Computed values

Crystal	Symmetry	System	Functional	Mean atomic volume [Å³/atom]
SrLaF₅	C2/c, #15	-	HISS+SOC	15.2
hexagonal Mn3Ge	P63/mmc	+1.6% biaxial strain in the (0001) plane	DFT (PBEsol)	11.7